DFT results

| compound | symmetry | method | result |
|---|---|---|---|
| Ba3CaMo2O9 | C2, #5 | r2SCAN+U | mean Bader atomic volume of barium 22.5 Å^3; mean Bader atomic volume of calcium 10.7 Å^3; mean Bader atomic volume of molybdenum 9.4 Å^3; mean Bader atomic volume of oxygen 13.4 Å^3 |
| Pd2PtAg6 | C2/m, #12 | r2SCAN | mean Bader atomic volume of palladium 16.7 Å^3; mean Bader atomic volume of platinum 19.4 Å^3; mean Bader atomic volume of silver 15.8 Å^3 |
| KAsP2O8 | P-3, #147 | r2SCAN | mean Bader atomic volume of potassium 21.2 Å^3; mean Bader atomic volume of arsenic 5.5 Å^3; mean Bader atomic volume of phosphorus 2.8 Å^3; mean Bader atomic volume of oxygen 15.0 Å^3 |
| Sr2ScPaS6 | P21/c | r2SCAN+rVV10 | mean Bader atomic volume of strontium 19.0 Å^3; mean Bader atomic volume of scandium 10.1 Å^3; mean Bader atomic volume of protactinium 18.3 Å^3; mean Bader atomic volume of sulfur 29.8 Å^3 |
| Zr2Rh3Cd | P-3m1, #164 | r2SCAN | mean Bader atomic volume of zirconium 12.9 Å^3; mean Bader atomic volume of rhodium 20.0 Å^3; mean Bader atomic volume of cadmium 16.6 Å^3 |
| C6H8N2O | P21/c, #14 | r2SCAN+rVV10 | mean Bader atomic volume of carbon 9.6 Å^3; mean Bader atomic volume of hydrogen 5.0 Å^3; mean Bader atomic volume of oxygen 16.6 Å^3; mean Bader atomic volume of nitrogen 16.3 Å^3 |
| Rb2K2P3 | Cmcm, #63 | r2SCAN+rVV10 | mean Bader atomic volume of rubidium 30.4 Å^3; mean Bader atomic volume of potassium 23.6 Å^3; mean Bader atomic volume of phosphorus 37.4 Å^3 |
| NaNiUSe3 | Cmcm, #63 | r2SCAN | mean Bader atomic volume of sodium 10.3 Å^3; mean Bader atomic volume of nickel 14.1 Å^3; mean Bader atomic volume of uranium 20.1 Å^3; mean Bader atomic volume of selenium 32.7 Å^3 |
| Ag5Ga3 | Pmm2, #25 | r2SCAN | mean Bader atomic volume of silver 17.5 Å^3; mean Bader atomic volume of gallium 16.2 Å^3 |
| CsZn2MnI8 | R-3 | r2SCAN+U+rVV10 | mean Bader atomic volume of cesium 40.5 Å^3; mean Bader atomic volume of zinc 15.4 Å^3; mean Bader atomic volume of manganese 13.4 Å^3; mean Bader atomic volume of iodine 45.2 Å^3 |
| C32H34N2O2S2 | P-1, #2 | r2SCAN+rVV10 | mean Bader atomic volume of carbon 9.2 Å^3; mean Bader atomic volume of hydrogen 6.8 Å^3; mean Bader atomic volume of oxygen 17.6 Å^3; mean Bader atomic volume of nitrogen 11.1 Å^3; mean Bader atomic volume of sulfur 24.2 Å^3 |
| TbIrIn | P-62m, #189 | r2SCAN | mean Bader atomic volume of terbium 16.8 Å^3; mean Bader atomic volume of iridium 27.0 Å^3; mean Bader atomic volume of indium 20.0 Å^3 |